{"compound": "rhombohedral Mg3V2O8", "space_group": "R-3m", "system": "electrons in the conduction band", "method": "r2SCAN+SOC", "remark": "The electrons are so heavy that they may hop rather than move in bands, which the calculation assumes", "largest ratio of power factor to scattering time at 300 K [×10¹⁰ W/(m K² s)]": 19, "largest ratio of power factor to scattering time at 600 K [×10¹⁰ W/(m K² s)]": 19, "largest ratio of power factor to scattering time at 900 K [×10¹⁰ W/(m K² s)]": 18}
{"compound": "β-ZnB4O7", "system": "electrons in the conduction band", "method": "HSE06+SOC", "largest ratio of power factor to scattering time at 900 K with a thermopower of at least 100 μV/K in magnitude [×10¹⁰ W/(m K² s)]": 17}
{"compound": "cubic Li2MgPb", "space_group": "Fm-3m", "system": "holes", "method": "HSE06+SOC", "largest ratio of power factor to scattering time at 300 K [×10¹⁰ W/(m K² s)]": 0.21, "largest ratio of power factor to scattering time at 600 K [×10¹⁰ W/(m K² s)]": 0.47, "largest ratio of power factor to scattering time at 900 K [×10¹⁰ W/(m K² s)]": 0.73}
{"compound": "monoclinic Ba2Ca(PO4)2", "space_group": "C2/m", "system": "holes", "method": "HSE06+SOC", "remark": "The holes are so heavy that they may hop rather than move in bands, which the calculation assumes", "largest ratio of power factor to scattering time at 300 K [×10¹⁰ W/(m K² s)]": 11, "largest ratio of power factor to scattering time at 600 K [×10¹⁰ W/(m K² s)]": 14, "largest ratio of power factor to scattering time at 900 K [×10¹⁰ W/(m K² s)]": 15}